crystal & system & theory & remark & interaction energy at a separation of 1.2 Å [eV] & interaction energy at a separation of 1.3 Å [eV] & interaction energy at a separation of 1.4 Å [eV] & interaction energy at a separation of 1.5 Å [eV] & interaction energy at a separation of 1.6 Å [eV] & interaction energy at a separation of 1.8 Å [eV] \\
\hline
Ga–Se pair (neutral atoms, isolated) & zero of energy at infinitely separated atoms, lowest electronic state obtained & scalar-relativistic Hartree-Fock & not checked against measurements & 44.80 & 28.65 & 17.89 & 10.66 & 5.821 & 0.624 \\